Calculations on YNbO4 [P21] with PBE yield a hole effective mass (harmonic mean over directions) of 1.984 m_e.
With SevenNet-l3i5+D3(BJ) (machine-learned potential), we obtain for Pb3SnO4 [Pm] a volume per atom of 18.9 Å³ per atom.
With SevenNet-l3i5 (machine-learned potential), we obtain for Al2InGaTe3Se [Immm] a ΔE_f of -0.23 eV per atom.
Calculations on the point defect Sn_{In} (next to 3 P and 1 Sb) in ordered InP0.5Sb0.5 [P3m1] (1-in-18 replacement) with PBEsol yield a unit-cell parameter a of 4.393 angstrom, a cell parameter along the c axis of 7.186 angstrom, a mean dopant-site bond length (CN = 4) of 2.711 angstrom and a relative change in mean atomic volume of 0.682 %.